Relaxed structures from a DFT study of these cases:
- a (110) superlattice of perovskite SrTiO3 and SrSnO3; 1 and 1 cation planes in turn, stress-free
- perovskite SrSnO3; stress-free

They can include metastable forms, forms that only their symmetry keeps from distorting, and reference structures, such as a clean host or a free molecule. Many lattices were held, and may come from another functional. Learned potentials proposed many of the starting structures, and made any amorphous part.

A crystal, started in the perovskite structure (SnSr2TiO6), loosely relaxed in PBEsol with the lattice free:
{"group": "Pc", "cell": {"a": 7.923, "b": 7.904, "c": 11.271, "beta": 134.58}, "sites": [["O", "2a", 0.0591, 0.4936, 0.7742], ["O", "2a", 0.2187, 0.2224, 0.7222], ["O", "2a", 0.2331, 0.2231, 0.2227], ["O", "2a", 0.2683, 0.222, 0.9925], ["O", "2a", 0.2798, 0.2142, 0.4997], ["O", "2a", 0.4446, 0.4935, 0.2136], ["O", "2a", 0.5583, 0.0069, 0.2816], ["O", "2a", 0.7218, 0.2795, 0.4926], ["O", "2a", 0.7256, 0.2849, 0.9997], ["O", "2a", 0.7686, 0.2783, 0.2721], ["O", "2a", 0.7825, 0.2788, 0.7726], ["O", "2a", 0.9459, 0.0071, 0.7217], ["Sn", "2a", 0.004, 0.2494, 0.2503], ["Sn", "2a", 0.503, 0.2499, 0.7502], ["Sr", "2a", 0.0021, 0.4987, 0.5108], ["Sr", "2a", 0.0094, 0.0007, 0.9964], ["Sr", "2a", 0.506, 0.0016, 0.9948], ["Sr", "2a", 0.5107, 0.4997, 0.5176], ["Ti", "2a", 0.0223, 0.2491, 0.7673], ["Ti", "2a", 0.518, 0.2527, 0.2673]]}

A crystal, started in the perovskite structure (SnSr2TiO6), loosely relaxed in PBEsol with the lattice free:
{"group": "P2_1/c", "cell": {"a": 7.922, "b": 8.007, "c": 11.19, "beta": 134.92}, "sites": [["O", "4e", 0.0648, 0.7497, 0.7778], ["O", "4e", 0.2351, 0.0355, 0.7285], ["O", "4e", 0.2351, 0.028, 0.2282], ["O", "4e", 0.2784, 0.035, 0.5069], ["O", "4e", 0.279, 0.0254, 0.0066], ["O", "4e", 0.445, 0.7402, 0.2198], ["Sn", "4e", 0.0009, 0.0004, 0.251], ["Sr", "4e", 0.005, 0.2471, 0.9947], ["Sr", "4e", 0.493, 0.2485, 0.9871], ["Ti", "4e", 0.495, 0.5143, 0.2477]]}

A crystal, started in the perovskite structure (SnSr2TiO6), relaxed in PBEsol with the lattice free:
{"group": "P2_1", "cell": {"a": 5.594, "b": 8.011, "c": 5.609, "beta": 90.03}, "sites": [["O", "2a", 0.0097, 0.997, 0.5645], ["O", "2a", 0.2333, 0.7744, 0.2209], ["O", "2a", 0.2367, 0.2149, 0.2221], ["O", "2a", 0.2767, 0.7135, 0.7361], ["O", "2a", 0.2796, 0.277, 0.7346], ["O", "2a", 0.4954, 0.4899, 0.0548], ["Sn", "2a", 0.0008, 0.2476, 0.4996], ["Sr", "2a", 0.0183, 0.5019, 0.9933], ["Sr", "2a", 0.4848, 0.0022, 0.4952], ["Ti", "2a", 0.499, 0.7645, 0.9962]]}

A crystal, started in the perovskite structure (SnSr2TiO6), relaxed in r2SCAN+rVV10 with the lattice free:
{"group": "P2_1", "cell": {"a": 5.594, "b": 7.995, "c": 5.618, "beta": 90.05}, "sites": [["O", "2a", 0.0071, 0.9971, 0.5583], ["O", "2a", 0.2385, 0.7717, 0.2269], ["O", "2a", 0.2408, 0.2184, 0.2278], ["O", "2a", 0.2714, 0.7163, 0.7405], ["O", "2a", 0.2733, 0.2745, 0.7395], ["O", "2a", 0.4983, 0.4906, 0.0503], ["Sn", "2a", 0.0005, 0.2476, 0.4997], ["Sr", "2a", 0.0119, 0.5018, 0.9951], ["Sr", "2a", 0.4899, 0.0019, 0.4964], ["Ti", "2a", 0.4993, 0.7633, 0.9968]]}

A crystal, started in the perovskite structure (SnSr2TiO6), relaxed in LDA with the lattice free:
{"group": "P2_1", "cell": {"a": 5.545, "b": 7.909, "c": 5.563, "beta": 90.04}, "sites": [["O", "2a", 0.0103, 0.9971, 0.566], ["O", "2a", 0.2327, 0.7751, 0.2203], ["O", "2a", 0.2356, 0.2152, 0.2212], ["O", "2a", 0.2778, 0.7135, 0.7352], ["O", "2a", 0.2802, 0.2779, 0.7337], ["O", "2a", 0.4952, 0.4919, 0.0547], ["Sn", "2a", 0.0007, 0.2475, 0.4996], ["Sr", "2a", 0.0196, 0.5011, 0.9932], ["Sr", "2a", 0.4838, 0.0014, 0.4961], ["Ti", "2a", 0.4991, 0.7622, 0.9969]]}
